At the PBEsol+DMFT level, Ag2MnSnBr6 (R-3, rhombohedral) shows a theoretical band gap of 2.9 eV.

According to DFT-PBEsol, ordered In0.75Ga0.25 (Fmmm, orthorhombic) has a theoretical band gap of 0.0 eV.

According to vdW-DF-C09, a (0001)-oriented Rh4NiSi2 surface (R-3m, rhombohedral) (slab thickness = 13.1 Å) has a theoretical band gap of 0.0 eV.

According to DFT-r2SCAN, the (110) surface of Pt4Ni5 (C2/m) (10.0 Å film) has a theoretical band gap of 0.0 eV.

At the HISS level, the (110) surface of Hf2MoPd (P4/mmm) (9.3 Å film) shows a theoretical band gap of 0.0 eV.

At the DFT-r2SCAN level, a (100)-oriented BaCoTe2O8 surface (C2/m, monoclinic) (slab thickness = 8.4 Å) (remark: doubtful) shows a theoretical band gap of 1.1 eV.

At the WC level, the (001) surface of FePd5Cu6 (Immm) (17.2 Å film) shows a theoretical band gap of 0.0 eV.

At the HSE12 level, Zr4SiC2P (P-6m2, hexagonal) shows a theoretical band gap of 0.0 eV.

At the DFT-HSE06 level, Ca2Ga2O5 (Ima2, orthorhombic) shows a theoretical band gap of 4.0 eV.

At the DFT-PBEsol level, a (010) film of LuNi (about 8 Å thick, with La for the outermost Lu) shows a theoretical band gap of 0.0 eV.

According to HSE03, the (11-20) surface of TiNb3CN3 (R3m) (4.6 Å film) has a theoretical band gap of 0.0 eV.

At the DFT-PBEsol level, a (111)-oriented film of Ti6Al2C (roughly 14 angstroms thick, using the ordered phase's crystallographic axes) shows a theoretical band gap of 0.0 eV.

According to PBEsol+DMFT, a (100)-oriented Mg13Mn surface (C2/m, monoclinic) (slab thickness = 12.3 Å) (remark: not the ground state) has a theoretical band gap of 0.0 eV.

According to DFT-HSE06, a (100)-oriented TiCoAl surface (I4mm, tetragonal) (slab thickness = 7.0 Å) has a theoretical band gap of 0.0 eV.

At the DFT-HSE06 level, a (100)-oriented ZrNiSi surface (Imm2, orthorhombic) (slab thickness = 5.9 Å) shows a theoretical band gap of 0.0 eV.

At the DFT-HSE06 level, the (010) surface of GaAl2P2Sb (Cm) (10.0 Å film) shows a theoretical band gap of 1.5 eV.

According to HISS, a (11-20)-oriented PdNiAuIn2 surface (P3m1, trigonal) (slab thickness = 4.4 Å) has a theoretical band gap of 0.0 eV.

According to DFT-HSE06, a (001) film of Ba3Au2Ge4 (about 9 Å thick (on the ordered crystal's own axes), with Ca for the outermost Ba) has a theoretical band gap of 0.0 eV.

According to DFT-HSE06, a (010)-oriented SrCuInSe3 surface (P21/m, monoclinic) (slab thickness = 8.1 Å) has a theoretical band gap of 2.3 eV.

At the PBEsol+DMFT level, a (110)-oriented IrCoGa2 surface (P4/mmm, tetragonal) (slab thickness = 8.3 Å) shows a theoretical band gap of 0.0 eV.

At the GW (G0W0 from r²SCAN) level, a (100)-oriented NaIBr3 surface (P-1, triclinic) (slab thickness = 11.1 Å) shows a theoretical band gap of 4.2 eV.

At the DFT-PBEsol level, ScHf4Zn5 (P4/mmm, tetragonal) shows a theoretical band gap of 0.0 eV.

According to DFT-HSE06, a (110)-oriented wurtzite-stannite Ag2ZnGeS4 surface (slab thickness = 10.2 Å) has a theoretical band gap of 2.6 eV. As measured, bulk Ag2ZnGeS4 (phase not stated) has a band gap of 2.5 eV (powder).

At the DFT-HSE06 level, a (100)-oriented Hf2ZrNbN4 surface (I-4m2, tetragonal) (slab thickness = 11.2 Å) shows a theoretical band gap of 0.0 eV.